Calculated properties

Q: What does r2SCAN+SOC give for hexagonal yttrium manganese gallium sulfide Y3MnGaS7 (P63)?
A: The MCA constant is -0.070 MJ/m³ and the magneto-crystalline anisotropy energy E_MCA is -0.11 meV per magnetic atom.

Q: What does DFT-r2SCAN give for rhombohedral La-Co-Rh-Ir compound La6CoRh2Ir (R3)?
A: The EFG tensor eigenvalue V_zz for Ir is -13.3 ×10²¹ V/m² and the η_Q(Ir) is 0.00.

Q: What does DFT-r2SCAN give for V3PtC (R-3m)?
A: The shortest V–C bond length is 1.98 Å and the shortest V–Pt bond length is 2.79 Å.

Task: estimate the DFT-r2SCAN result for orthorhombic thallium copper oxide TlCu2O2 (Imma) (at 300 K).
Answer: cubic-to-harmonic force ratio in percent at classical thermal displacements 22, percentage share of four-phonon interactions in the scattering of heat-conducting phonons 17 and percentage of κ_lat carried by phonon coherences 5

Q: What does r2SCAN+rVV10 give for gold-197 Mössbauer spectra of monoclinic Rb4AuHCl2 (P2/m)?
A: The QS(Au) is 0.17 mm/s, the EFG tensor eigenvalue V_zz for Au is 1.55 ×10²¹ V/m² and the η_Q(Au) is 0.38.

Task: estimate the r2SCAN+SOC result for Mn6GaAl (P4/mmm).
Answer: orbital moment μ_L of Ga for spins parallel to the c axis 0.000 μB and m_L(Ga) with spins along the a direction -0.002 μB

Task: estimate the r2SCAN+SOC result for tetragonal Fe-Ni-Sn compound FeNi9Sn2 (P4/mmm).
Answer: MCA constant -0.027 MJ/m³ and magneto-crystalline anisotropy energy E_MCA -0.0041 meV per magnetic atom

Q: What does DFT-r2SCAN give for orthorhombic Mg-Zr-Cu compound Mg14ZrCu (Amm2)?
A: The number of electrons per f.u. not assigned to any atom is 1.16.

Q: What does r2SCAN+SOC give for monoclinic francium rhodium oxide Fr4RhO4 (C2/m)?
A: The MCA constant is 0.59 MJ/m³ and the magneto-crystalline anisotropy energy E_MCA is 0.84 meV per magnetic atom.

Task: estimate the DFT-r2SCAN result for CaCuSi (P63/mmc).
Answer: T_lum (film thickness 10 nm) 33 %

Task: estimate the DFT-HSE06 result for Ta-site Ni in glassy Ta2O5 (remark: this method failed its lab check; a learned potential made the glass).
Answer: std. dev. of the -2/-3 charge transition level (above VBM, over sites) 0.19 eV

Q: What does r2SCAN with HSE06 band edges give for N vacancy in Ba2VN3 (Cmce) (site 8f at 0 0.1 0.37, in the growth that favours it most) (remark: further charges may be stable)?
A: The formation energy ΔE_f with the Fermi level at the center of the bandgap is -0.13 eV.

Q: What does r2SCAN+SOC give for tetragonal La-Y-Mg-Fe compound La2YMgFe (P4/mmm)?
A: The orbital moment μ_L of La for spins parallel to the c axis is -0.006 μB, the orbital moment μ_L of Fe for spins parallel to the c axis is 0.001 μB, the m_L(La) with spins along the a direction is -0.003 μB and the m_L(Fe) with spins along the a direction is 0.008 μB.

Q: What does HSE06+SOC give for orthorhombic Ca4N2S (Cmcm)?
A: The S_a (undoped, 900 K) is -133 uV/K, the Seebeck coefficient S_b of the undoped material at 900 K is -951 uV/K and the S_c (undoped, 900 K) is -1017 uV/K.

Q: What does DFT-r2SCAN give for tetragonal TmPaN2Se (I4mm) (remark: 4f levels left out)?
A: The formation energy with SOC is -2.072 eV/atom.

Q: What does DFT-r2SCAN give for rhombohedral Y-Pd compound Y3Pd2 (R-3)?
A: The number of electrons per f.u. not assigned to any atom is 0.05.

Task: estimate the DFT-r2SCAN result for Sc3MnCo2 (P4/mmm).
Answer: volume 17.0 Å³ per atom

Task: estimate the DFT-r2SCAN result for melt-quenched amorphous WTaSiP (atomic ratio W:Ta:Si:P = 52:26:15:7) (remark: a learned potential made the glass).
Answer: modulus of elasticity 190.884 GPa

Task: estimate the GW (G₀W₀@r2SCAN) result for rhombohedral Cu3NbTeSe3 (R3m).
Answer: calculated band gap 2.05 eV

Q: What does DFT-r2SCAN give for CsRbIrF6 (P312)?
A: The abs(m_spin) on Ir (SOC) is 0.07 μB and the net spin magnetic moment including spin–orbit interaction is 0.15 μB per formula unit.

Task: estimate the DFT-r2SCAN result for tetragonal Ta-Pt compound Ta14Pt (P42/mnm).
Answer: EFG tensor eigenvalue V_zz for Pt 5.63 ×10²¹ V/m² and η_Q(Pt) 0.99

Q: What does DFT-r2SCAN give for tetragonal Sr-Au-Ga compound Sr5Au2Ga (I4/mcm)?
A: The EFG tensor eigenvalue V_zz for Au is -14.1 ×10²¹ V/m², the η_Q(Au) is 0.56, the absolute value of the nuclear quadrupole coupling constant of gold is 186 MHz, the Au NQR frequency ν_NQR (highest line) is 97.7 MHz and the EFG tensor eigenvalue V_zz for Ga is 0.61 ×10²¹ V/m².

Task: estimate the r2SCAN+SOC result for tetragonal Ta-Mo-Co compound Ta2MoCo9 (P4/mmm).
Answer: MCA constant -0.072 MJ/m³ and magneto-crystalline anisotropy energy E_MCA -0.0070 meV per magnetic atom

Q: What does DFT-r2SCAN give for monoclinic Ni-Pt-Cu compound Ni5Pt2Cu2 (C2/m)?
A: The EFG tensor eigenvalue V_zz for Pt is 5.34 ×10²¹ V/m² and the η_Q(Pt) is 0.71.

Q: What does r2SCAN with HSE06 band edges give for Hf-site As in monoclinic hafnia?
A: The zero-phonon energy for electron capture at a centre of charge +1 is 3.09 eV.

Task: estimate the DFT-r2SCAN result for tetragonal LaIrPN (P4/nmm).
Answer: absolute value of the nuclear quadrupole coupling constant of iridium 466 MHz and Ir NQR frequency ν_NQR (highest line) 233 MHz

Task: estimate the DFT-r2SCAN result for tetragonal ordered Ba1.5Sr0.5Mg (P4/mmm).
Answer: intraband plasma frequency 2.20 eV, square root of the mean-square Fermi velocity 3.35 ×10⁵ m/s, bulk resistivity × electron mean free path 36.0 ×10⁻¹⁶ Ω m², lowest plasma frequency ω_p 1.59 eV, ħω_p (max) 2.46 eV and resistivity scaling figure of merit ρλ for the best axis 29.4 ×10⁻¹⁶ Ω m²

Task: estimate the r2SCAN+rVV10 shifted to the HSE06 gap result for monoclinic Tl2SbBr5 (C2).
Answer: direct absorption coefficient at 589 nm 6.6 per μm

Task: estimate the DFT-r2SCAN result for orthorhombic Pd-Au-Zn compound PdAu2Zn6 (Immm).
Answer: absolute value of the nuclear quadrupole coupling constant of gold 191 MHz and Au NQR frequency ν_NQR (highest line) 96.1 MHz

Task: estimate the DFT-r2SCAN result for TiIrAuZn (P4mm).
Answer: absolute value of the nuclear quadrupole coupling constant of iridium 32.2 MHz, Ir NQR frequency ν_NQR (highest line) 16.1 MHz, EFG tensor eigenvalue V_zz for Au -3.47 ×10²¹ V/m², η_Q(Au) 0.00, absolute value of the nuclear quadrupole coupling constant of gold 45.9 MHz and Au NQR frequency ν_NQR (highest line) 23.0 MHz

Q: What does DFT-r2SCAN give for orthorhombic Y-Ir-Pd-In compound Y2IrPdIn4 (Amm2)?
A: The EFG tensor eigenvalue V_zz for Ir is 8.58 ×10²¹ V/m², the η_Q(Ir) is 0.97, the absolute value of the nuclear quadrupole coupling constant of iridium is 169 MHz, the Ir NQR frequency ν_NQR (highest line) is 97.1 MHz and the EFG tensor eigenvalue V_zz for Pd is 2.26 ×10²¹ V/m².

Q: What does r2SCAN+SOC give for tetragonal Co-Rh-Ir compound Co2RhIr (I-4m2)?
A: The orbital moment μ_L of Ir for spins parallel to the c axis is 0.026 μB and the m_L(Ir) with spins along the a direction is -0.034 μB.